{"compound": "RuO4 on Ru(10-15) with 8.9 preadsorbed NH per nm²", "system": "slab cell with a surface area of 1.35 nm²", "method": "rev-vdW-DF2", "remark": "the layer rearranges into a higher form than its reference, and a lower one may exist", "q_ads (Bader) [e]": -2.19, "Δφ on adsorption [eV]": 0.52, "ω_max of the adsorbate (harmonic) [cm^-1]": 576}